DFT results

PET-MAD-S 1.6 (machine-learned potential) gives trigonal YScGaN3 (#156) a shear modulus (VRH average) of 83.84 GPa, an E_Hill of 218.9 GPa, an elastic stiffness constant C11 of 346.9 GPa, an elastic stiffness constant C12 of 135.1 GPa, an elastic stiffness constant C13 of 86.85 GPa and an elastic stiffness constant C33 of 375.8 GPa.

PET-OMat-S (machine-learned potential) predicts that tetragonal LiMnAs (#129) has a shear modulus (VRH average) of 35.61 GPa, an E_Hill of 90.09 GPa, a Poisson's ratio ν_H in the Hill approximation of 0.265, a polycrystalline P-wave velocity of 4.681 km s⁻¹, a shear sound speed (polycrystalline) of 2.647 km s⁻¹ and an elastic Debye temperature θ_D of 356.2 K.